{"compound": "tristrontium tungstate", "space_group": "No. 148", "system": "Sr self-interstitial (Sr_i)", "method": "HSE06 hybrid DFT", "remark": "further charges may be stable", "double donor level (2+/+) above Ev [eV]": 3.77, "double donor level (2+/+) below Ec [eV]": 0.96}
{"compound": "rhombohedral barium titanate", "system": "C on the O site (C_O)", "method": "HSE06 hybrid DFT", "transition level (4+/+) above Ev [eV]": 2.74, "transition level (4+/+) below Ec [eV]": 1.46}
{"compound": "strontium aluminum fluoride", "space_group": "No. 14", "system": "Al self-interstitial (Al_i)", "method": "HSE06 hybrid DFT", "transition level (3+/+) above Ev [eV]": 6.61, "transition level (3+/+) below Ec [eV]": 3.21}
{"compound": "antifluorite dicalcium germanide", "system": "interstitial Li atom (Li_i)", "method": "HSE06 hybrid DFT", "donor level (+/0) above Ev [eV]": 1.01, "donor level (+/0) below Ec [eV]": 0.02}
{"compound": "monoclinic hafnium oxide", "space_group": "No. 14", "system": "Sr–Sr complex (Sr_Hf–Sr_Hf)", "method": "r2SCAN meta-GGA", "remark": "the host may rearrange around Sr_Hf–Sr_Hf(-2)", "transition level (2-/4-) above Ev [eV]": 1.35}
{"compound": "barium hexathiohypodiphosphate", "space_group": "No. 14", "system": "As on the S site (As_S), Wyck. 4e, frac. coords [0.31, 0.53, 0.25]", "method": "HSE06 hybrid DFT", "acceptor level (0/-) above Ev [eV]": 1.93, "acceptor level (0/-) below Ec [eV]": 2.37}
{"compound": "defect chalcopyrite zinc gallium telluride", "system": "Nd on the Zn site (Nd_Zn)", "method": "r2SCAN+rVV10 with HSE06 band edges", "remark": "4f levels left out", "donor level (+/0) above Ev [eV]": 1.41, "donor level (+/0) below Ec [eV]": 0.39, "acceptor level (0/-) above Ev [eV]": 1.79, "acceptor level (0/-) below Ec [eV]": 0.01}
{"compound": "ZnBeSe2", "space_group": "No. 122", "system": "Be self-interstitial (Be_i)", "method": "r2SCAN with HSE06 band edges", "remark": "further charges may be stable", "transition level (2+/0) above Ev [eV]": 2.39, "transition level (2+/0) below Ec [eV]": 1.22, "transition level (0/2-) above Ev [eV]": 2.97, "transition level (0/2-) below Ec [eV]": 0.64}
{"compound": "delafossite LaCuO2", "space_group": "R-3m", "system": "O vacancy", "method": "DD-RSH-CAM", "remark": "further charges may be stable", "double donor level (2+/+) above Ev [eV]": 1.79, "double donor level (2+/+) below Ec [eV]": 2.98, "donor level (+/0) above Ev [eV]": 2.35, "donor level (+/0) below Ec [eV]": 2.42}
{"compound": "CuIn2PS2", "space_group": "No. 119", "system": "vacancy on the Cu sublattice (V_Cu)", "method": "r2SCAN with HSE06 band edges", "acceptor level (0/-) above Ev [eV]": 0.05, "acceptor level (0/-) below Ec [eV]": 0.93}
{"compound": "NaRhZrO4", "space_group": "No. 74", "system": "vacancy on the Zr sublattice (V_Zr)", "method": "r2SCAN with HSE06 band edges", "triple acceptor level (2-/3-) above Ev [eV]": 1.94, "triple acceptor level (2-/3-) below Ec [eV]": 1.14, "transition level (3-/4-) above Ev [eV]": 2.15, "transition level (3-/4-) below Ec [eV]": 0.93}
{"compound": "calcium fluoride", "space_group": "No. 225", "system": "interstitial H atom (H_i)", "method": "HSE06 hybrid DFT", "transition level (+/-) above Ev [eV]": 6.04, "transition level (+/-) below Ec [eV]": 3.41}